Computed values

- Si at the coincidence interface of Rh(111) with two sheets of graphene, most stable site, one solute atom per 0.81 nm², matched at 13:16 surface cells, rotated by 13.9°, graphene strained by -1.6% and -1.6%: r2SCAN+rVV10 (remark: an idealized interface, with no sites tried inside the graphene) shortest Si-Rh distance from the solute 2.50 Å, Bader charge of the Si solute 0.56 e, Hirshfeld magnetic moment of the Si solute 0.00 μB, Voronoi volume of the Si solute 15.6 Å³